Calculated properties

compound  symmetry  theory  remark  result
AlPd4U  F-43m, #216  PBEsol  doubtful: a missing or small moment may come from starting with too little spin, or none  formation energy -0.32 eV/atom
Te2SeSO8  Cm, #8  r2SCAN  -  conduction-band effective mass 0.57 m0